DFT results

1. V6AlSn [No. 200]: DFT-LDA electronic density of states near the Fermi level (within about 0.4 eV) 1.440 states/eV per atom
2. Ag3CuAl3 [No. 107], cobalt substituting for silver (next to 4 Ag, 5 Al and 4 Cu), 1 in every 15 substituted: r2SCAN+rVV10 electronic density of states near the Fermi level (within about 0.4 eV) 0.243 states/eV per atom
3. HfTi4C2N3 [No. 160], phosphorus substituting for carbon (next to 6 Ti), 1 in every 8 substituted: HSE06 hybrid DFT electronic density of states near the Fermi level (within about 0.4 eV) 0.260 states/eV per atom
4. Ca2Mg3Zn [No. 166], neutral oxygen at an interstitial site, periodic cell with 24 atoms: HSE06 hybrid DFT electronic density of states near the Fermi level (within about 0.4 eV) 0.469 states/eV per atom
5. θ-TaN, niobium substituting for tantalum, 12.5% Nb doping: TPSS electronic density of states near the Fermi level (within about 0.4 eV) 0.062 states/eV per atom
6. MoNi5 [No. 216], niobium substituting for molybdenum, 1 in every 4 substituted: GGA-PBEsol electronic density of states near the Fermi level (within about 0.4 eV) 0.933 states/eV per atom
7. MgLa2Cu4Si3 [No. 115], calcium substituting for magnesium, 1 in every 4 substituted: GGA-PBEsol electronic density of states near the Fermi level (within about 0.4 eV) 0.442 states/eV per atom
8. YAuBi2 [No. 123], indium substituting for bismuth, 1 in every 16 substituted: BEEF-vdW electronic density of states near the Fermi level (within about 0.4 eV) 0.468 states/eV per atom
9. RbIn4 [No. 139], neutral antisite indium on the rubidium sublattice, periodic cell with 25 atoms: r2SCAN+SOC electronic density of states near the Fermi level (within about 0.4 eV) 0.349 states/eV per atom
10. TiW2MoAl12 [No. 25], neutral aluminum vacancy defect (site 1 of 8), periodic cell with 32 atoms: r2SCAN-L electronic density of states near the Fermi level (within about 0.4 eV) 0.217 states/eV per atom
11. Ba2Mg17 [No. 166], neutral magnesium vacancy defect (10-fold site), periodic cell with 38 atoms: PBEsol+D3(BJ) electronic density of states near the Fermi level (within about 0.4 eV) 0.547 states/eV per atom
12. Rb2LiCdF6 [Fm-3m]: DFT-LDA electronic density of states near the Fermi level (within about 0.4 eV) 0.601 states/eV per atom
13. Pd2In3 [No. 164], thallium substituting for indium (11-fold site), 1 in every 27 substituted: GGA-PBEsol electronic density of states near the Fermi level (within about 0.4 eV) 0.272 states/eV per atom
14. MnAl [Pm-3m], Li substituting for Al, 1 in 16: v2-sregTM electronic density of states near the Fermi level (within about 0.4 eV) 0.787 states/eV per atom, spin polarisation of the electronic states near the Fermi level -69.43 %, total spin magnetic moment of the cell 32.26 Bohr magnetons, maximum local spin moment 2.199 Bohr magnetons
15. Mg2VRh5B2 [No. 127], tantalum substituting for vanadium, 1 in every 4 substituted: HSE03 electronic density of states near the Fermi level (within about 0.4 eV) 0.248 states/eV per atom, spin polarisation of the electronic states near the Fermi level 10.81 %, total spin magnetic moment of the cell 4.343 Bohr magnetons, maximum local spin moment 1.861 Bohr magnetons
16. Ag7HgAl4 [No. 1], closely spaced dopants: GGA-PBEsol electronic density of states near the Fermi level (within about 0.4 eV) 0.259 states/eV per atom
17. Ti2InS [No. 160], oxygen substituting for sulfur, 1 in every 7 substituted: MS0 electronic density of states near the Fermi level (within about 0.4 eV) 0.647 states/eV per atom
18. La4CuZn [No. 123]: HSE06 hybrid DFT electronic density of states near the Fermi level (within about 0.4 eV) 0.903 states/eV per atom
19. Ru4IrNiAl6 [No. 99]: DFT-LDA electronic density of states near the Fermi level (within about 0.4 eV) 0.537 states/eV per atom
20. LaCu2O4 [No. 88], neutral lanthanum vacancy defect, periodic cell with 28 atoms: BEEF-vdW electronic density of states near the Fermi level (within about 0.4 eV) 0.326 states/eV per atom, spin polarisation of the electronic states near the Fermi level 9.36 %, total spin magnetic moment of the cell 0.757 Bohr magnetons, maximum local spin moment 0.080 Bohr magnetons
21. Nb4AsP3 [Cm], C substituting for As (site 1 of 2), 1 in 4: r2SCAN meta-GGA (remark: doubtful: the average over energy may be far from the value at the Fermi level itself, and can even change the other way) electronic density of states near the Fermi level (within about 0.4 eV) 0.337 states/eV per atom
22. Ti2InN MAX phase, arsenic substituting for indium, 12.5% As doping: r2SCAN meta-GGA electronic density of states near the Fermi level (within about 0.4 eV) 0.532 states/eV per atom
23. La2AsTe [R-3m]: r2SCAN+SOC electronic density of states near the Fermi level (within about 0.4 eV) 0.425 states/eV per atom
24. Ca6RhPt [No. 163], neutral rhodium vacancy defect, periodic cell with 32 atoms: r2SCAN meta-GGA electronic density of states near the Fermi level (within about 0.4 eV) 0.594 states/eV per atom